With DFT (r2SCAN), we obtain for a neutral Ga monovacancy (next to 1 N) in Ga2Al2NP3 (space group P1) (32-site supercell) a largest displacement of a host atom of 0.742 Å.